DFT results

When C$_{16}$H$_{10}$O$_{4}$S$_{10}$ (No. 2) is calculated with HSE06+D3(BJ), the calculated lowest direct band-gap energy E$_{dir}$ is 1.502 eV.

We ran DFT-HSE06 on cubic In$_{2}$O$_{3}$ and found that its calculated VBM–CBM gap is 2.57 eV. When In2O3 (Ia-3) is measured, the band gap is 2.8 eV (indirect).

We ran DFT-PBEsol on Ti$_{3}$Al$_{3}$CN$_{5}$ (No. 156) and found that its heat of formation is -1.42 eV/atom.

We ran DFT-HSE06 on Ba2SrCaP2O (Immm) and found that its calculated VBM–CBM gap is 1.11 eV.